InSeO4H (P-1) by r²SCAN -> specific isochoric heat capacity c_v at T = 298 K 0.475 kJ/(kg K)
monazite-type PuPO4 by r²SCAN -> specific isochoric heat capacity c_v at T = 298 K 0.299 kJ/(kg K)
BaCsPS4 (Pnma) by r²SCAN+rVV10 -> specific isochoric heat capacity c_v at T = 298 K 0.361 kJ/(kg K)
BeCd4S5 (I-4) by r²SCAN -> specific isochoric heat capacity c_v at T = 298 K 0.360 kJ/(kg K)
gadolinite-(Y) (FeBe2Y2Si2O10) by r²SCAN+U -> specific isochoric heat capacity c_v at T = 298 K 0.591 kJ/(kg K)
Ag3F8 (P21/c) by r²SCAN -> specific isochoric heat capacity c_v at T = 298 K 0.492 kJ/(kg K)
Ta2Mg2O7 (P-1) by r²SCAN -> specific isochoric heat capacity c_v at T = 298 K 0.387 kJ/(kg K)
La6MnGe2S14 (P3) by r²SCAN -> specific isochoric heat capacity c_v at T = 298 K 0.356 kJ/(kg K)
NiBa4O6 (R-3c) by r²SCAN+U -> specific isochoric heat capacity c_v at T = 298 K 0.337 kJ/(kg K)
Cu3PSe3S (Cm) by r²SCAN -> specific isochoric heat capacity c_v at T = 298 K 0.377 kJ/(kg K)
MgGaON (Pca21) by r²SCAN -> specific isochoric heat capacity c_v at T = 298 K 0.577 kJ/(kg K)
YP3O9 (C2221) by r²SCAN -> specific isochoric heat capacity c_v at T = 298 K 0.623 kJ/(kg K)
ZnCu2O4 (I41/amd) by r²SCAN -> specific isochoric heat capacity c_v at T = 298 K 0.508 kJ/(kg K)
Dy4Na5Si4O16F (I-4) by r²SCAN -> specific isochoric heat capacity c_v at T = 298 K 0.480 kJ/(kg K)
TmO2H2Cl (P21/m) by r²SCAN+rVV10 -> specific isochoric heat capacity c_v at T = 298 K 0.412 kJ/(kg K)
Sn2CrBa3O9 (C2/m) by r²SCAN+U -> specific isochoric heat capacity c_v at T = 298 K 0.364 kJ/(kg K)
NiBa3ON2 (P4/mmm) by r²SCAN -> specific isochoric heat capacity c_v at T = 298 K 0.303 kJ/(kg K)
CoB2O4 (C2/c) by r²SCAN+U -> specific isochoric heat capacity c_v at T = 298 K 0.658 kJ/(kg K)
Sr3As4 (Fdd2) by r²SCAN+rVV10 -> specific isochoric heat capacity c_v at T = 298 K 0.300 kJ/(kg K)
PbOHCl (C2/m) by r²SCAN+rVV10 -> specific isochoric heat capacity c_v at T = 298 K 0.299 kJ/(kg K)
HgCdS2 (I-42d) by r²SCAN+rVV10 -> specific isochoric heat capacity c_v at T = 298 K 0.247 kJ/(kg K)
SrBr2 (P4/n) by r²SCAN+rVV10 -> specific isochoric heat capacity c_v at T = 298 K 0.296 kJ/(kg K)
MnSrGe2O6 (C2/c) by r²SCAN+U -> specific isochoric heat capacity c_v at T = 298 K 0.495 kJ/(kg K)
RhMnTiGe (F-43m) by r²SCAN -> specific isochoric heat capacity c_v at T = 298 K 0.325 kJ/(kg K)